Computed values

formula; space group; method; result
TiTa2Sn; P4/mmm; r²SCAN; "mean Bader charge on titanium atoms 1.07 e; mean Bader charge on tantalum atoms -0.01 e; mean Bader charge on tin atoms -1.04 e"
ordered Y2Mg0.5Zn2.5; P4/mmm, No. 123; r²SCAN; "mean Bader charge on yttrium atoms 1.46 e; mean Bader charge on magnesium atoms 1.49 e; mean Bader charge on zinc atoms -1.47 e"
Ac3Mg2VO9; P-3m1, No. 164; r²SCAN; "mean Bader charge on magnesium atoms 1.75 e; mean Bader charge on actinium atoms 2.28 e; mean Bader charge on vanadium atoms 2.37 e; mean Bader charge on oxygen atoms -1.41 e"
Sc5PdAg4; P4/mmm, No. 123; r²SCAN; "mean Bader charge on scandium atoms 1.56 e; mean Bader charge on palladium atoms -1.74 e; mean Bader charge on silver atoms -1.51 e"
Zn2Ga3; C2/m; r²SCAN; "mean Bader charge on zinc atoms 0.06 e; mean Bader charge on gallium atoms -0.04 e"
LiAg2Cl6; P21/c, No. 14; r2SCAN+rVV10; "mean Bader charge on lithium atoms 0.91 e; mean Bader charge on silver atoms 0.90 e; mean Bader charge on chlorine atoms -0.45 e"
FePd5Au4; P4/mmm; r²SCAN; "mean Bader charge on iron atoms 0.77 e; mean Bader charge on palladium atoms -0.08 e; mean Bader charge on gold atoms -0.10 e"
TlCrCl3; Pnma, No. 62; r2SCAN+U+rVV10; "mean Bader charge on thallium atoms 0.76 e; mean Bader charge on chromium atoms 1.40 e; mean Bader charge on chlorine atoms -0.72 e"
Li4P2O8·4H2O; P21/c, No. 14; r²SCAN; "mean Bader charge on lithium atoms 0.90 e; mean Bader charge on hydrogen atoms 0.62 e; mean Bader charge on phosphorus atoms 3.85 e; mean Bader charge on oxygen atoms -1.36 e"
La2Au3Zn2; Cmcm, No. 63; r²SCAN; "mean Bader charge on lanthanum atoms 1.60 e; mean Bader charge on gold atoms -1.16 e; mean Bader charge on zinc atoms 0.14 e"
TaV4Al3; Pmmm, No. 47; r²SCAN; "mean Bader charge on tantalum atoms -0.64 e; mean Bader charge on vanadium atoms 0.30 e; mean Bader charge on aluminum atoms -0.18 e"
Hf4C2SbP; P-6m2, No. 187; r²SCAN; "mean Bader charge on hafnium atoms 1.79 e; mean Bader charge on carbon atoms -2.23 e; mean Bader charge on antimony atoms -1.09 e; mean Bader charge on phosphorus atoms -1.62 e"
NaAgCu2Cl4; I-42m, No. 121; r²SCAN; "mean Bader charge on sodium atoms 0.88 e; mean Bader charge on silver atoms 0.56 e; mean Bader charge on copper atoms 0.65 e; mean Bader charge on chlorine atoms -0.68 e"
hexagonal perovskite RbMgH3; P63/mmc; r²SCAN; "mean Bader charge on rubidium atoms 0.78 e; mean Bader charge on magnesium atoms 1.65 e; mean Bader charge on hydrogen atoms -0.81 e"
Sc2MgTiC; P4/mmm, No. 123; r²SCAN; "mean Bader charge on scandium atoms 1.35 e; mean Bader charge on magnesium atoms -0.05 e; mean Bader charge on titanium atoms -0.16 e; mean Bader charge on carbon atoms -2.49 e"
MgAm2(BO3)2; C2/m, No. 12; r²SCAN; "mean Bader charge on magnesium atoms 1.77 e; mean Bader charge on americium atoms 1.57 e; mean Bader charge on boron atoms 2.38 e; mean Bader charge on oxygen atoms -1.61 e"